| Compound | Case | Method | Remark | Result |
|---|---|---|---|---|
| Ge(110) with H termination away from the reaction site | reaction SiH2Br2(g) → SiH2Br* + Br* (dissociative adsorption) at two bonded surface atoms (bare Ge and bare Ge), periodic surface cell, 1.36 nm² | rev-vdW-DF2//r2SCAN+rVV10 | not checked against measurements | E_ads before reaction (negative = bound) -0.37 eV; reaction energy relative to the separated reactants -1.47 eV |
| α-cristobalite SiO2(101) with 4.9 single silanols per nm² | reaction O-WCl4* + Si2H6 → O-WHCl3* + SiH2(SiH3)Cl (ligand swap with a co-reactant; following O-H* + WCl5 → O-WCl4* + HCl; the grafted W is bonded to one O and one OH of the surface), 1.63 nm² cell | HSE06-D3(BJ)//r2SCAN+rVV10 with a ωB97M-V cluster correction | not checked against measurements; the reference surface relaxed to a lower form | E_ads before reaction (negative = bound) -0.44 eV; net reaction energy including product desorption, from separated reactants to separated products 0.23 eV; reaction energy from separated reactants to adsorbed products, before desorption -0.38 eV; desorption energy of the gas-phase product 0.61 eV |
| β-Si3N4(0001) functionalized with 6.0 NH2 and 6.0 NH per square nanometer | reaction N-H* + Si3H8 → N-SiH2(SiH3)* + SiH4 (first ligand exchange), slab area 1.50 nm² per cell | HSE06-D3(BJ)//r2SCAN+rVV10 | not checked against measurements | adsorption energy E_ads of the reactant (negative = exothermic) -0.60 eV; reaction energy after byproduct desorption, relative to the separated reactants -0.67 eV; reaction energy from separated reactants to separated products at the most favorable site found -0.75 eV; reaction energy from isolated reactants to adsorbed products (before desorption) -0.97 eV; E_des of the gas-phase product 0.30 eV |
| Si(110) surface with each topmost Si atom bonded to one H atom | etch step F2(g) → F (on the site's neighbour Si) + F (on the site's own Si), with the surface's Si-Si parted (the first reaction of F2 near the Si-Si back bond of (*Si)(*SiH)SiF2; once the site has reacted with 1 HF), supercell cross-section 1.25 nm² | HSE06-D3(BJ)//r2SCAN+rVV10 | not checked against measurements; its electronic state is in doubt | adsorption energy E_ads before reaction (negative = exothermic) -0.05 eV |
| amorphous HfO2 with 6.7 F per nm² | ligand transfer F* + AlCl3 → Cl* + AlFCl2, which hands Cl to a top Hf atom (originally bonded to 5 F and 1 O), 1.19 nm² cell | RPBE//r2SCAN+rVV10 | not checked against measurements; one patch of a glass that a learned potential made; the surface is metastable, as it has a lower form | E_ads before reaction (negative = bound) -0.60 eV; reaction energy ΔE = E(separated products) − E(separated reactants) 0.08 eV; reaction energy from the separated reactants to the adsorbed products, before desorption -0.83 eV; desorption energy of the volatile product 0.92 eV |
| bare InP (110) surface | reaction Sb(CH3)3(g) → Sb(CH3)2* + CH3* (dissociative adsorption; Sb(CH3)2 goes to the P atom and CH3 to the In atom) at two top atoms that face each other across a trough (bare In and bare P), slab area 1.47 nm² per cell | HSE06-D3(BJ)//r2SCAN+rVV10 | not checked against measurements | adsorption energy E_ads of the reactant (negative = exothermic) -1.36 eV; reaction energy relative to the separated reactants -0.92 eV |
| 4H-SiC(0001), with one H on each top Si atom | reaction Si-H* + InMe3 → Si-InMe2* + CH4 (ligand exchange on a hydrogen-ended surface), 0.98 nm² cell | RPBE//r2SCAN+rVV10 | not checked against measurements; on the hexagonally stacked one of this polytype's two terraces | adsorption energy E_ads of the reactant (negative = exothermic) 0.22 eV; reaction energy after byproduct desorption, relative to the separated reactants -0.41 eV; reaction energy from isolated reactants to adsorbed products (before desorption) -0.31 eV; E_des of the gas-phase product -0.10 eV |
| (OH + H)/AlN(10-10) at a coverage of one OH on each surface Al and one H on each surface N | reaction O-H* + TiCl4 → O-TiCl3* + HCl (first ligand exchange), slab area 0.93 nm² per cell | r2SCAN+rVV10 | not checked against measurements | adsorption energy E_ads of the reactant (negative = exothermic) -1.72 eV; reaction energy from separated reactants to separated products at the most favorable site found -0.86 eV |
| wurtzite-phase ZnO (10-10) surface without adsorbates | etch step NF3(g) → F (on 1 Zn) + F (on 2 Zn) + NF (on 1 O), with the surface's Zn-O formed, and Zn-O parted (NF3 breaking its N-F bond), supercell cross-section 1.34 nm² | r2SCAN+rVV10 | not checked against measurements | adsorption energy E_ads before reaction (negative = exothermic) -0.43 eV; reaction energy from separated reactants to product -2.97 eV |
| hydroxylated bixbyite In2O3(111), with 3.4 bridging OH per nm² | reaction OH* + NH3 → NH2* + H2O (surface group's replacement), 1.78 nm² cell | RPBE//r2SCAN+rVV10 | not checked against measurements | E_ads before reaction (negative = bound) -0.51 eV; net reaction energy including product desorption, from separated reactants to separated products 0.31 eV; reaction energy from separated reactants to adsorbed products, before desorption -0.09 eV; desorption energy of the gas-phase product 0.40 eV |